First-principles data

ordered Sn₀.₁₂₅Ge₀.₈₇₅Te (R3m, #160)
functional: r2SCAN, of the electrons alone, at long wavelengths
birefringence: 0.631
refractive index: 6.036

GeHf₂O₆ (P4₂/mnm, #136)
functional: HSE06, of the electrons alone, at long wavelengths
birefringence: 0.110
refractive index: 2.018

AsGaSrTe (Cmc2₁, #36)
functional: r2SCAN, of the electrons alone, at long wavelengths
birefringence: 0.224
refractive index: 3.034

Ba6Hf5TaO17N (Pmmm)
functional: r2SCAN, of the electrons alone, at long wavelengths
birefringence: 0.136
refractive index: 2.179

Ba2SiO4 (I-43d)
functional: r2SCAN0, of the electrons alone, at long wavelengths
birefringence: 0.000
refractive index: 1.764
measured: Ba2SiO4 (Pnma): refractive index = 1.83 (at 589 nm, greatest principal value)

Au₂CaO₄ (I4₁/a, #88)
functional: B3LYP, of the electrons alone, at long wavelengths
birefringence: 0.326
refractive index: 2.367

ordered Mg₀.₅Zn₀.₅TiO₃ (R3, #146)
functional: HSE06, of the electrons alone, at long wavelengths
birefringence: 0.212
refractive index: 2.107

LiRbSi₂Te₃ (R3c, #161)
functional: r2SCAN, of the electrons alone, at long wavelengths
birefringence: 0.463
refractive index: 2.553